First-principles data

With HSE06 on r2SCAN geometries, we obtain for an O atom (bonded to 2 In, 1 Ga and 1 Zn; 3.47 Å from the defect) at an O vacancy holding two H (charge +2; as one H on metal and a hydroxyl; the missing O was bonded to 1 In, 1 Ga and 1 Zn; nearest metals Zn at 1.9 Å, Ga at 2.0 Å, In at 2.5 Å, Ga at 2.7 Å and Ga at 3.1 Å) in amorphous InGaZnO4 (remark: such values missed their lab check; a learned potential made the glass) a C_Q(¹⁷O) of -3.05 MHz.